First-principles data

rVV10 predicts that a two-dimensional crystal of Pt2VS4Te2 (space group C2/m, monoclinic) (2L) has an energy of cleavage of 0.42 J/m².
r²SCAN+D3(BJ)-ATM predicts that a sheet of HfZrS2Se2 (space group P21/m) (2 layers) has an energy of cleavage of 0.27 J/m².
r²SCAN+rVV10 predicts that a sheet of CoTeS (space group P3m1) (2 layers) has an energy of cleavage of 0.63 J/m².
BEEF-vdW predicts that a two-dimensional crystal of ZrBrCl (space group R3m, rhombohedral) (2L) has an energy of cleavage of 0.23 J/m².
vdW-DF2 gives a two-dimensional crystal of RhPCl2 (space group P3m1, trigonal) (3L) an energy of cleavage of 0.31 J/m².
vdW-DF2 predicts that a two-dimensional crystal of tantalum(IV) selenide (space group R-3m, rhombohedral) (3L) has an energy of cleavage of 0.29 J/m².
PET-MAD-S 1.6+D3(BJ) (machine-learned potential) gives a two-dimensional crystal of ScLiI4 (space group C2/m, monoclinic) (4L) an energy of cleavage of 0.20 J/m².
rev-vdW-DF2 gives a two-dimensional crystal of PdSeICl (space group P-1, triclinic) (2L) (remark: doubtful: the cells may differ in a second way, such as a distortion that only some of them made, so their differences needn't come from the stated change) an energy of cleavage of 0.32 J/m².